Relaxed structures from a DFT study of the reaction RuF5* → RuF4* + F* on Al-terminated RuAl(100) precovered with 5.6 CH3 per nm²

They can include metastable forms and reference structures, such as a clean host or a free molecule. Learned potentials proposed many of the starting structures, and made any amorphous part.

A slab (Al48C6H18Ru36), relaxed in rev-vdW-DF2 with the first 48 atoms held:
108
Lattice="10.7907 0 0 -4.1503 9.9606 0 0 0 25" pbc="T T F"
Al 0 0 6
Al 4.15 0.83 6
Al 8.3 1.66 6
Al 1.66 2.49 6
Al 5.81 3.32 6
Al -0.83 4.15 6
Al 3.32 4.98 6
Al 7.471 5.81 6
Al 0.83 6.64 6
Al 4.98 7.471 6
Al -1.66 8.3 6
Al 2.49 9.131 6
Ru 2.075 0.415 7.496
Ru 6.225 1.245 7.496
Ru -0.415 2.075 7.496
Ru 3.735 2.905 7.496
Ru 7.886 3.735 7.496
Ru 1.245 4.565 7.496
Ru 5.395 5.395 7.496
Ru -1.245 6.225 7.496
Ru 2.905 7.056 7.496
Ru 7.055 7.886 7.496
Ru 0.415 8.716 7.496
Ru 4.565 9.546 7.496
Al 0 0 8.993
Al 4.15 0.83 8.993
Al 8.3 1.66 8.993
Al 1.66 2.49 8.993
Al 5.81 3.32 8.993
Al -0.83 4.15 8.993
Al 3.32 4.98 8.993
Al 7.471 5.81 8.993
Al 0.83 6.64 8.993
Al 4.98 7.471 8.993
Al -1.66 8.3 8.993
Al 2.49 9.131 8.993
Ru 2.075 0.415 10.489
Ru 6.225 1.245 10.489
Ru -0.415 2.075 10.489
Ru 3.735 2.905 10.489
Ru 7.886 3.735 10.489
Ru 1.245 4.565 10.489
Ru 5.395 5.395 10.489
Ru -1.245 6.225 10.489
Ru 2.905 7.056 10.489
Ru 7.055 7.886 10.489
Ru 0.415 8.716 10.489
Ru 4.565 9.546 10.489
Al 4.17 0.835 11.999
Al 8.275 1.67 12.016
Al 1.652 2.495 11.965
Al 5.811 3.299 12.006
Al -0.847 4.123 11.975
Al 3.333 4.98 11.971
Al 7.471 5.8 11.985
Al 0.826 6.65 11.96
Al 4.977 7.482 11.977
Al -1.645 8.302 11.96
Al 2.511 9.16 12.008
Al 6.63 9.948 11.989
Ru 2.069 0.416 13.479
Ru -0.438 2.013 13.53
Ru 3.752 2.879 13.512
Ru 1.241 4.573 13.5
Ru 5.44 5.378 13.526
Ru -1.261 6.207 13.484
Ru 2.894 7.078 13.498
Ru 7.065 7.879 13.493
Ru 0.459 8.759 13.516
Ru 6.222 1.244 13.62
Ru 7.829 3.736 13.558
Ru 4.57 9.601 13.568
Al 1.655 2.481 14.746
Al -0.854 4.117 14.743
Al 3.341 4.987 14.742
Al 4.986 7.479 14.74
Al -1.633 8.306 14.72
Al 0.803 6.664 14.754
Al 4.117 0.81 15.088
Al 8.291 1.709 15.129
Al 5.758 3.316 15.114
Al 7.499 5.838 15.082
Al 2.526 9.131 15.108
Al -4.117 9.908 15.091
C 3.807 0.634 17.059
C 8.531 2.002 17.095
C 5.343 3.558 17.065
C 7.746 6.051 17.06
C 2.571 8.794 17.083
C -3.959 9.747 17.077
H 4.246 3.558 17.201
H 9.555 2.367 17.291
H -2.216 6.752 17.265
H -0.701 9.58 17.311
H 3.035 1.336 17.419
H 5.72 4.519 17.442
H 1.726 8.153 17.395
H 3.497 8.266 17.375
H -3.161 9.042 17.36
H 7.835 2.765 17.47
H 5.898 9.374 17.529
H 0.422 0.745 17.569
H 8.006 5.101 17.554
H 6.858 6.456 17.574
H 4.711 0.81 17.659
H 8.399 1.1 17.71
H 5.732 2.768 17.724
H 2.517 9.709 17.693
